{"formula": "a-InGaZnO (In:Ga:Zn = 1:2:1)", "case": "Zn atom (bonded to 3 O; to 4 O without the defect; 2.32 Å from the defect) at an O vacancy holding one H (charge -1; as H on metal; the missing O was bonded to 1 Ga and 3 Zn; nearest metals Zn at 1.7 Å, Zn at 1.8 Å, Zn at 2.3 Å, Ga at 2.8 Å and In at 3.5 Å)", "xc": "DFT (r2SCAN)", "remark": "not checked against measurements; a learned potential made the glass; metals trap two of the electrons, and in HSE06 such forms are almost never as stable as charge +1; without the cell's charged background, about 0.2 eV higher per unit of positive charge; with the core hole its sign may differ", "initial-state ΔBE(Zn 1s) vs. the Zn mean in the defect-free film [eV]": 0.77, "initial-state Zn 1s core-level shift (CLS) from the same atom's binding energy in the pristine structure [eV]": 0.79}
{"formula": "Y-doped rutile TiO2 with 2 Y replacing Ti and 1 O vacancy per 8 formula units", "case": "most stable of the arrangements considered, (001) epilayer, 0% equibiaxial strain, symmetry Imm2, ideal rutile lattice directions (a ≤ b), one domain at 0 K, strain held constant", "xc": "r²SCAN+rVV10 with PBEsol's Born charges and ε∞", "remark": "this method missed its lab check; undoped rutile TiO2 comes out much too soft", "ΔD/(ε0 ΔE) normal to the film between E = ±1 MV/cm": 44.4, "induced polarization along the film normal at E = 1 MV/cm [μC cm⁻²]": 3.84, "energy-storage density W at 1 MV/cm normal to the film [J/cm³]": 1.92}
{"formula": "Cl_Si in MoSi2(112) (tetragonal phase, Si termination, depth 4.4 Å)", "xc": "rev-vdW-DF2", "Cl height above the topmost atoms of the clean surface [Å]": -4.21, "Δr(Cl) relative to the lattice site [Å]": 0.14, "shortest d(Cl–Mo) [Å]": 2.45, "shortest d(Cl–Si) [Å]": 2.71, "Bader effective charge of Cl [e]": -0.65, "largest atomic displacement in the host lattice [Å]": 0.32}
{"formula": "monoclinic HfO2(-111) hydroxylated to 2.3 bridged and 2.3 terminal OH groups/nm²", "case": "Hf atom (in Cl2Hf; bonded to 2 Cl, and to 2 O of the surface) of the adsorbed product of the step O-H* + O-HfCl3* → (O)2HfCl2* + HCl (earlier: HfCl4 binds at O-H and loses Cl as HCl), coverage = 0.76/nm2", "xc": "PBEsol ΔSCF on r²SCAN+rVV10 geometries", "remark": "its lab check passed, but had no case like this; the product may have lower forms; less sure for a transition metal in a compound", "Hf 4f7/2 relative binding energy (substrate line set to zero) [eV]": 0.40}
{"formula": "beta-trisilicon tetranitride", "sg": "P6_3/m, #176", "case": "P_Si defect, charge -1, atom: N with 2 Si at 1.74 Å and 1 P at 1.77 Å, 1.7 Å from the defect", "xc": "r²SCAN ΔSCF", "remark": "such values missed their lab check", "nitrogen 1s core-electron binding energy minus its value at the same site in the defect-free lattice [eV]": -0.52, "N 1s XPS chemical shift vs. the mean of all nitrogen sites in the defect-free crystal [eV]": -0.42, "N 1s initial-state CLS vs. the equivalent site in defect-free bulk [eV]": -0.22, "screening contribution to the N 1s binding-energy shift with respect to the corresponding site in the pristine crystal [eV]": -0.30}
{"formula": "gaseous CrO2HEt", "case": "name: ethylhydridodioxochromium", "xc": "PBE0-D3(BJ)//ωB97X-D3(BJ)", "remark": "not checked against measurements; the double hybrid and the other functionals disagree", "vertical ionization energy [eV]": 10.51, "AIE (cation rearranges) [eV]": 6.76, "VEA [eV]": 0.88, "adiabatic electron affinity EA_ad (anion undergoes rearrangement) [eV]": 2.68, "vertical photodetachment energy of the anion in its rearranged form [eV]": 3.29}
{"formula": "BSG oxide with a 4:15 B-to-Si atomic ratio (simulation cell Si30B8O72)", "case": "reaction B-O + HF → B-F + H-O of one molecule with one B-O bond, local environment of one typical 1.36 Å bond: 3 O around the attacked B, 1 B and 1 Si around the departing O, with a 145° bond angle at the latter", "xc": "r²SCAN+rVV10", "remark": "barely checked against measurements; the glass is a bond-switching model; probably about 0.2 eV too low, to judge by coupled cluster on molecules; the attacked bond doesn't fully break", "reaction barrier measured from the free molecule and the empty glass [eV]": 0.61, "activation energy Ea from the lowest-energy pre-reaction state at the bond [eV]": 1.09}
{"formula": "c-boron monophosphide", "case": "Ga_B defect, zero net charge", "xc": "PBEsol (partly with r²SCAN force constants) + T-matrix", "remark": "not checked against measurements", "resonance frequency for phonon scattering [THz]": 4.5}
{"formula": "(0001)-oriented α-Al2O3 with its surface hydroxylated to 15.3 bridging OH per nm²", "case": "F atom (in C5HF6O2, which has no bond to the surface; bonded to C; one of 6 alike) of reacted hexafluoroacetylacetone (enol) (split into C5HF6O2 (with no bond to the surface) and H (on O)), coverage = 0.73/nm2", "xc": "PBEsol ΔSCF on r²SCAN+rVV10 geometries", "remark": "its lab check passed, but had no case like this; other products may be lower", "F 1s binding energy (referenced to the vacuum level of the adsorbate-free surface, calibrated to one measured line) [eV]": 692.47}
{"formula": "indium gallium zinc oxide", "sg": "P2/m, #10", "case": "W_In-O_i complex, Ga and Zn ordered in rows, charge +3, on the In site with 6 O at 2.17 to 2.23 Å and the O site with 1 Ga at 1.94 Å and 3 In at 2.21 to 2.23 Å, atom: In with 7 O at 2.13 to 2.63 Å, 3.4 Å from the defect", "xc": "DFT (r2SCAN)", "net Bader charge on In in the ground state [e]": 1.95, "change in In Bader charge relative to the perfect crystal [e]": 0.01}
{"formula": "a-SiO2 with an OH site density of 4.1 sites/nm²", "case": "reaction [CH3O3S]* + Mo(CO)6 → [CH3O3S]Mo(CO)5* + CO at a full inhibitor layer of methanesulfonic acid (bound by MeSO3H + OH* → CH3SO3* + H2O; 3.4 per nm²), less one molecule per cell,, 1.45 nm² surface unit cell, gas-phase pressure of 10 Pa", "xc": "transition-state theory on rev-vdW-DF2//r²SCAN+rVV10", "remark": "not checked against measurements; one patch of a glass that a learned potential made; the slab has a lower form; with estimated vibrations", "log₁₀ of the net reaction rate per surface site (s⁻¹) at 150 °C, side reactions ignored": -10.5, "log₁₀ of the net reaction rate per surface site (s⁻¹) at 250 °C, side reactions ignored": -8.3, "log₁₀ of the net reaction rate per surface site (s⁻¹) at 350 °C, side reactions ignored": -6.9}
{"formula": "3C-carborundum", "case": "H_C defect, neutral, off-center H, 1 unpaired electron", "xc": "r²SCAN + T-matrix and Boltzmann transport", "remark": "this method missed its lab check; leaves out scattering by the defect's spin or reorientation; may not be converged in the phonon mesh; rough, as it's largely extrapolated to long waves", "phonon heat conductivity for 1 × 10²¹ defects per cubic centimeter at 300 K [W/mK]": 69.4}
{"formula": "SiO2 on 4H-SiC(1-100)", "case": "C atom (bonded to 4 Si at 1.88 to 1.89 Å; 0.3 Å into the 4H-SiC from the interface) in a stack", "xc": "hybrid DFT (HSE06)", "remark": "one small model of the interface", "IAO atomic charge of carbon in the electronic ground state [e]": -1.13}
{"formula": "α-GeSe", "sg": "Pnma", "case": "Hf on Ge's site", "xc": "r²SCAN+rVV10", "remark": "the spin is unsure", "unpaired electron number in the q = +2 state": 0.0, "unpaired electron number in the q = +1 state": 1, "Hf local moment for q = +1 (PAW sphere) [Bohr magnetons]": 0.39}
{"formula": "a-InGaZnO (In:Ga:Zn = 1:3:2)", "case": "Ga atom (bonded to 5 O at 1.85 to 2.07 Å), pristine structure from quench run 7", "xc": "LAK on r²SCAN geometries", "remark": "such values missed their lab check; a learned potential made the glass", "C_Q(⁷¹Ga) [MHz]": 5.5}
{"formula": "Ir", "sg": "Fm-3m", "case": "in compression along [110], other stresses relaxed", "xc": "DFT (r2SCAN)", "remark": "not checked against measurements; in r2SCAN an instability sets in before the peak", "ideal strength in compression (first peak of true stress vs. strain) [GPa]": 193.8, "nominal compressive strain at the stress maximum [%]": 17.4, "σ_ideal/E": 0.315}